Simulation summary

formula & case & functional & remark & result \\
\hline
SiH3CH3* → CH3* + SiH3* on acac-precovered (2.6 nm⁻²) Co/Si-terminated CoSi(100) & 1.56 nm² cell, acac: acetylacetonate & harmonic transition-state theory on rev-vdW-DF2 & this method missed its lab check on clean surfaces' barriers; no saddle, and the path may rise further & log10 of the forward rate constant in s⁻¹ (200 °C) -1.5; log10 of the forward rate constant in s⁻¹ (300 °C) 0.5; log10 of the forward rate constant in s⁻¹ (400 °C) 1.9; log10 of the backward rate constant in s⁻¹ (300 °C, per site at unit coverages) 8.3; log10 of the reaction probability per collision from the gas (300 °C, if the layer doesn't block it) -11.8 \\
surface reaction HfF* ⟶ Hf* + F* on the Hf/N-terminated HfN(100) slab & - & harmonic transition-state theory on optB88-vdW//rev-vdW-DF2 & the same calculation in rev-vdW-DF2 missed its lab check on barriers & log10 of the forward rate constant in s⁻¹ (200 °C) -0.7; log10 of the forward rate constant in s⁻¹ (300 °C) 1.5; log10 of the forward rate constant in s⁻¹ (400 °C) 3.0; log10 of the backward rate constant in s⁻¹ (300 °C, per site at unit coverages) 6.5 \\
reaction Rh(C2H4)2(acac)* → Rh(CH3C(O)CHC(CH2)O)(C2H4)2* + H* on Rh(211) precovered with 4.5 Si per nm² & 1.78 nm² cell, acac: acetylacetonate & harmonic transition-state theory on r2SCAN+rVV10//rev-vdW-DF2 & the same calculation in rev-vdW-DF2 missed its lab check on clean surfaces' barriers; the slab's lower magnetic state isn't used; may be too fast, as any rise to the separated fragments isn't counted & log10 of the forward rate constant in s⁻¹ (200 °C) 8.2; log10 of the forward rate constant in s⁻¹ (300 °C) 9.0; log10 of the forward rate constant in s⁻¹ (400 °C) 9.7; log10 of the reaction probability per collision from the gas (300 °C) 0.0 \\
ALD surface step MoOF4* + B* → MoOF3* + BF* on Mo(110) with 23.2 nm⁻² of preadsorbed B & 1.12 nm² cell & harmonic transition-state theory on rev-vdW-DF2 & this method missed its lab check on clean surfaces' barriers; the barrier may be too high, as the path starts above the reactants' lowest state; the barrier may be too low, as DFT didn't follow the whole path; DFT didn't follow the whole path; may be too fast, as any rise to the separated fragments isn't counted & log10 of the forward rate constant in s⁻¹ (200 °C, per site at unit coverages) 4.3; log10 of the forward rate constant in s⁻¹ (300 °C, per site at unit coverages) 5.8; log10 of the forward rate constant in s⁻¹ (400 °C, per site at unit coverages) 6.9 \\
direct CN dissociation (CN* → C* + N*) on N-covered Ir(111) with 5.8 N adatoms per nm² before reaction & 1.03 nm² cell & harmonic transition-state theory on optB88-vdW//rev-vdW-DF2 & the same calculation in rev-vdW-DF2 missed its lab check on clean surfaces' barriers; the barrier may be too high, as the path starts above the reactants' lowest state & log10 of the forward rate constant in s⁻¹ (200 °C) -18.0; log10 of the forward rate constant in s⁻¹ (300 °C) -12.8; log10 of the forward rate constant in s⁻¹ (400 °C) -9.1; log10 of the backward rate constant in s⁻¹ (300 °C, per site at unit coverages) 0.3 \\
Ta(CH3)3Cl2* → Ta(CH3)2Cl2* + CH3* on Al3Ta(110) with Al termination and a C2H5 precoverage of 5.0 per nm² & 1.4 nm² cell & harmonic transition-state theory on RPBE//rev-vdW-DF2 & the barrier may be too high, as the path starts above the reactants' lowest state; a lower path may have been missed; may be too fast, as any rise to the separated fragments isn't counted; DFT didn't follow the whole path; the reactant is unbound in this method, so this means little & log10 of the forward rate constant in s⁻¹ (200 °C) -12.2; log10 of the forward rate constant in s⁻¹ (300 °C) -8.0; log10 of the forward rate constant in s⁻¹ (400 °C) -5.1 \\
CoH(PF3)4(a) → CoH(PF3)3(a) + PF3(a) on the cobalt (0001) surface & - & harmonic transition-state theory on RPBE//rev-vdW-DF2 & it probably has a faster way to split; the saddle is mainly another motion than the bond's breaking; the reactant is unbound in this method, so this means little & log10 of the forward rate constant in s⁻¹ (200 °C) 2.0; log10 of the forward rate constant in s⁻¹ (300 °C) 3.7; log10 of the forward rate constant in s⁻¹ (400 °C) 5.0 \\
dissociation of adsorbed SiClOCH(CH3)2 into adsorbed SiOCH(CH3)2 and Cl on the Si/Ti-terminated Ti5Si3(0001) surface & - & harmonic transition-state theory on optB88-vdW//rev-vdW-DF2 & the same calculation in rev-vdW-DF2 missed its lab check on barriers; the program warned about an electronic state; the barrier may be far too high, as the top wasn't joined to the reactant; no saddle, as the path falls straight to the products & log10 of the forward rate constant in s⁻¹ (200 °C) 3.0; log10 of the forward rate constant in s⁻¹ (300 °C) 4.7; log10 of the forward rate constant in s⁻¹ (400 °C) 6.0; log10 of the backward rate constant in s⁻¹ (300 °C, per site at unit coverages) -2.1 \\
the reaction Ni(CH2CHCH2)* + H* → Ni* + CH3CHCH2* on Ni/Si-terminated NiSi(010) (axes b < a < c) & - & harmonic transition-state theory on RPBE//rev-vdW-DF2 & - & log10 of the forward rate constant in s⁻¹ (200 °C, per site at unit coverages) 2.8; log10 of the forward rate constant in s⁻¹ (300 °C, per site at unit coverages) 4.6; log10 of the forward rate constant in s⁻¹ (400 °C, per site at unit coverages) 5.8; log10 of the backward rate constant in s⁻¹ (300 °C, per site at unit coverages) 2.5 \\
the reaction SiH3N(CH3)2* → SiH2N(CH3)2* + H* on Si-terminated IrSi(011) (axes b < a < c) precovered with 5.1 F per nm² & 1.57 nm² cell & harmonic transition-state theory on RPBE//rev-vdW-DF2 & it may split as it lands; only an estimate, as no saddle converged; may be too fast, as any rise to the separated fragments isn't counted & log10 of the forward rate constant in s⁻¹ (200 °C) 9.4; log10 of the forward rate constant in s⁻¹ (300 °C) 10.0; log10 of the forward rate constant in s⁻¹ (400 °C) 10.4 \\
elementary step Si2Cl6* → SiCl2SiCl3* + Cl* on the Si termination of tetragonal MoSi2(112) at 4.8 nm⁻² Br precoverage & 1.24 nm² cell & harmonic transition-state theory on RPBE//rev-vdW-DF2 & the surface itself rearranges; the layer rearranges into a higher form than its reference, and a lower one may exist; the saddle is mainly another motion than the bond's breaking; may be too fast, as any rise to the separated fragments isn't counted; the reactant is unbound in this method, so this means little & log10 of the forward rate constant in s⁻¹ (200 °C) -23.6; log10 of the forward rate constant in s⁻¹ (300 °C) -17.4; log10 of the forward rate constant in s⁻¹ (400 °C) -13.1 \\
cleavage of CH2C(C)CH2* into CH2C(C)CH* and H* on Al/Cu-terminated η2-CuAl(001) (setting with b shortest and a longest) & - & harmonic transition-state theory on rev-vdW-DF2 & this method missed its lab check on barriers & log10 of the forward rate constant in s⁻¹ (200 °C) -5.4; log10 of the forward rate constant in s⁻¹ (300 °C) -2.1; log10 of the forward rate constant in s⁻¹ (400 °C) 0.2; log10 of the backward rate constant in s⁻¹ (300 °C, per site at unit coverages) 6.9 \\
reaction Ru(Me-amd)2(CO)2* → Ru(CH3NC(CH3)NCH2)(Me-amd)(CO)2* + H* on Ru(0001) precovered with 5.7 CO per nm² & 1.59 nm² cell, Me-amd: N,N'-dimethylacetamidinate & harmonic transition-state theory on RPBE//rev-vdW-DF2 & may be too fast, as any rise to the separated fragments isn't counted; the reactant is unbound in this method, so this means little & log10 of the forward rate constant in s⁻¹ (200 °C) 7.6; log10 of the forward rate constant in s⁻¹ (300 °C) 8.6; log10 of the forward rate constant in s⁻¹ (400 °C) 9.3 \\
the reaction SiH3CH3* → SiH2CH3* + H* on Si-terminated CoSi2(111) precovered with 1.8 PF3 per nm² & 1.12 nm² cell & harmonic transition-state theory on optB88-vdW//rev-vdW-DF2 & the same calculation in rev-vdW-DF2 missed its lab check on clean surfaces' barriers & log10 of the forward rate constant in s⁻¹ (200 °C) 6.0; log10 of the forward rate constant in s⁻¹ (300 °C) 7.0; log10 of the forward rate constant in s⁻¹ (400 °C) 7.7; log10 of the backward rate constant in s⁻¹ (300 °C, per site at unit coverages) 3.8 \\
step in which surface-bound Al(N(CH3)2)2 and RuF5 react to leave Al(N(CH3)2)2F and RuF4 bound to the (110) face of RuAl terminated by aluminum and ruthenium & - & harmonic transition-state theory on optB88-vdW//rev-vdW-DF2 & the same calculation in rev-vdW-DF2 missed its lab check on barriers; a lower path, on which other bonds change too, may exist & log10 of the forward rate constant in s⁻¹ (200 °C, per site at unit coverages) 9.0; log10 of the forward rate constant in s⁻¹ (300 °C, per site at unit coverages) 9.7; log10 of the forward rate constant in s⁻¹ (400 °C, per site at unit coverages) 10.2; log10 of the backward rate constant in s⁻¹ (300 °C, per site at unit coverages) -8.5 \\
reaction HF* → F* + H* on Si-terminated Mo3Si(110) precovered with 8.9 F per nm² & 1.35 nm² cell & harmonic transition-state theory on RPBE//rev-vdW-DF2 & the surface itself rearranges & log10 of the forward rate constant in s⁻¹ (200 °C) 4.2; log10 of the forward rate constant in s⁻¹ (300 °C) 5.8; log10 of the forward rate constant in s⁻¹ (400 °C) 6.9; log10 of the backward rate constant in s⁻¹ (300 °C, per site at unit coverages) 1.8 \\